First-principles data

1. Pd3P2S8 (space group P-3m1), -1% biaxial strain in the (0001) plane: PET-OMat-S+D3(BJ) (machine-learned potential) ΔE vs. the undeformed cell 0.419 meV per atom, average in-plane normal stress (+ tensile, − compressive) -0.325 GPa
2. RuGe (space group Pm-3m), +2.4% axial strain in the [001] direction: PET-OMat-S (machine-learned potential) ΔE vs. the undeformed cell 7.679 meV per atom, uniaxial stress (tension positive) 7.134 GPa
3. laitakarite (Bi4Se3) (space group R-3m), biaxial ε_∥ = +2%, (11-20) plane: PET-OMat-S+D3(BJ) (machine-learned potential) ΔE vs. the undeformed cell 4.452 meV per atom, average in-plane normal stress (+ tensile, − compressive) 1.204 GPa
4. RhCo2 (space group P-6m2), -2% uniaxial strain along [0001]: MACE-MPA-0 (machine-learned potential) ΔE vs. the undeformed cell 5.426 meV per atom, uniaxial stress (tension positive) -7.069 GPa
5. CaCl2 (space group Fm-3m), +3% biaxial strain in the (001) plane, other dimensions held: AM05 ΔE vs. the undeformed cell 12.60 meV per atom, average in-plane normal stress (+ tensile, − compressive) 2.710 GPa
6. wurtzite zinc(II) oxide (space group P63mc), biaxial ε_∥ = -0.8%, (0001) plane: Tersoff (force field) ΔE vs. the undeformed cell 1.049 meV per atom, average in-plane normal stress (+ tensile, − compressive) -1.796 GPa
7. ordered InGa0.5Al0.5O3 (space group R3), biaxial ε_∥ = +3%, (11-20) plane: SevenNet-l3i5 (machine-learned potential) ΔE vs. the undeformed cell 17.25 meV per atom, average in-plane normal stress (+ tensile, − compressive) 7.883 GPa
8. hexagonal Mg2Ni (space group P6222), +0.75% biaxial strain in the (10-10) plane: MACE-MPA-0 (machine-learned potential) ΔE vs. the undeformed cell 0.716 meV per atom, average in-plane normal stress (+ tensile, − compressive) 0.875 GPa
9. ordered Cd0.5Hg0.5Br2, 2D slab, in-plane uniaxial ε = +1.6%, ⊥ shortest lattice translation: CHGNet 0.3.0 (machine-learned potential) (remark: doubtful: it relaxed to a cell whose proportions differ from the given one's by over 8%) ΔE vs. the undeformed cell 0.215 meV per atom, in-plane uniaxial stress (+ tensile, − compressive) 0.070 N/m
10. fcc palladium, biaxial ε_∥ = +2%, (001) plane: GFN1-xTB (tight binding) ΔE vs. the undeformed cell -0.307 meV per atom, average in-plane normal stress (+ tensile, − compressive) 0.633 GPa
11. ordered Sc0.25In0.25Al0.5N (space group I-4), +2.4% axial strain in the [001] direction: DFT-r2SCAN ΔE vs. the undeformed cell 2.383 meV per atom, uniaxial stress (tension positive) 2.672 GPa
12. ordered Hf0.25Ti0.75Si0.5Ge0.5 (space group Pm), biaxially strained by -2.25% in the (001) plane, cell otherwise fixed: PET-OMAD-S (machine-learned potential) ΔE vs. the undeformed cell 17.12 meV per atom, average in-plane normal stress (+ tensile, − compressive) -8.236 GPa